Simulation summary

At the r2SCAN meta-GGA level, the niobium aluminum carbide Nb₄Al₂C in Fd3̄m, no. 227 shows a states at the Fermi level of 0.29 per eV per atom.
At the r2SCAN meta-GGA level, TiMoGe in Pmmn shows a states at the Fermi level of 0.57 per eV per atom.
According to r2SCAN meta-GGA, the lanthanum manganese phosphide La₂Mn₁₂P₇ in P6̄, no. 174 has a states at the Fermi level of 0.55 per eV per atom.
At the r2SCAN meta-GGA level, Rb2Hg3ZnF12 in R-3m shows a states at the Fermi level of 0.26 per eV per atom.
At the r2SCAN meta-GGA level, the zirconium tin phosphide Zr₅SnP₂ in I4/mcm, no. 140 shows a states at the Fermi level of 0.80 per eV per atom.
According to r2SCAN meta-GGA, UMn2Si2 in I4/mmm has a states at the Fermi level of 0.38 per eV per atom.
At the r2SCAN meta-GGA level, Y2Zn12Al5 in R-3m shows a states at the Fermi level of 0.33 per eV per atom.
According to r2SCAN+rVV10, La₃Ge₃Cl₂ in C2/m, no. 12 has a states at the Fermi level of 0.27 per eV per atom.
According to r2SCAN meta-GGA, the cobalt boride Co₃B in I4̄, no. 82 has a states at the Fermi level of 0.72 per eV per atom.
At the r2SCAN meta-GGA level, the Y-Pd-Zn compound YPd₃Zn₂ in P6₃/mmc, no. 194 shows a states at the Fermi level of 0.45 per eV per atom.
At the r2SCAN+U level, the nickel platinum niobium oxide NiPtNbO₆ in P4₂nm, no. 102 shows a states at the Fermi level of 0.30 per eV per atom.
At the r2SCAN meta-GGA level, the Ba-Ag-Au-Sn compound BaAgAu₄Sn₂ in R3̄m, no. 166 shows a states at the Fermi level of 0.24 per eV per atom.
According to r2SCAN+rVV10, the nickel iridium telluride NiIrTe₄ in P2/m, no. 10 has a states at the Fermi level of 0.33 per eV per atom.
According to r2SCAN meta-GGA, the Sc-Zr-Cu compound Sc₃ZrCu₂ in P4mm, no. 99 has a states at the Fermi level of 0.98 per eV per atom.
At the r2SCAN+rVV10 level, Sr₈Sb₅S in I4̄, no. 82 shows a states at the Fermi level of 0.52 per eV per atom.
According to r2SCAN meta-GGA, the Mg-Ag-Zn compound Mg₅AgZn₄ in P4/mmm, no. 123 has a states at the Fermi level of 0.28 per eV per atom.
At the r2SCAN+U level, the silver manganese fluoride Ag₃MnF₈ in C222, no. 21 shows a states at the Fermi level of 0.48 per eV per atom.
At the r2SCAN meta-GGA level, Sc8FeAl2 in C2/m shows a states at the Fermi level of 0.72 per eV per atom.
At the r2SCAN meta-GGA level, NbMnB in Pmma shows a states at the Fermi level of 0.53 per eV per atom.
At the r2SCAN meta-GGA level, Ba2Ag3Ga5 in Ibam shows a states at the Fermi level of 0.43 per eV per atom.
At the r2SCAN meta-GGA level, the Zr-Rh-In compound ZrRhIn₂ in I4/mmm, no. 139 shows a states at the Fermi level of 0.65 per eV per atom.
At the r2SCAN meta-GGA level, the zirconium titanium carbide ZrTi₂C₃ in P3̄m1, no. 164 shows a states at the Fermi level of 0.13 per eV per atom.
At the r2SCAN meta-GGA level, the Ba-Rh-Zn-Sn compound Ba₂RhZn₃Sn₄ in P4̄m2, no. 115 shows a states at the Fermi level of 0.53 per eV per atom.
At the r2SCAN meta-GGA level, the Ba-In-Ga compound Ba₂InGa₂ in C2/c, no. 15 shows a states at the Fermi level of 0.61 per eV per atom.